Computed values

reduced-density amorphous InGaZnO4 (ρ = 5.53 g cm⁻³), Ga atom (bonded to 4 O; 3.95 Å from the defect) at interstitial H (charge -1; as a hydroxyl; nearest metals Ga at 2.4 Å, In at 2.6 Å, In at 2.7 Å, Ga at 2.7 Å and Ga at 2.9 Å) by r²SCAN (remark: not checked against measurements; a learned potential made the glass; metals trap two of the electrons, and in HSE06 such forms are almost never as stable as charge +1; without the cell's charged background, about 0.2 eV higher per unit of positive charge; with the core hole its sign may differ) → Ga 1s binding energy shift in the initial-state approximation, relative to the Ga mean in the pristine film -0.22 eV, initial-state Ga 1s core-level shift (CLS) from the same atom's binding energy in the pristine structure -0.44 eV